DFT results

With optB88-vdW, we obtain for a sheet of Pb$_2$SSe (remark: doubtful: the cell and its end members may not have kept one structure) an energy of mixing from PbSe and PbS as such sheets of 10.39 meV/atom.